Computed values

the process e⁻ + MgCl(OH) → MgCl⁻ + OH (DEA, gas phase) was studied in CCSD(T)//ωB97X-D3(BJ) (remark: not checked against measurements), where its 0 K thermochemical limit for the reaction equals 3.13 eV.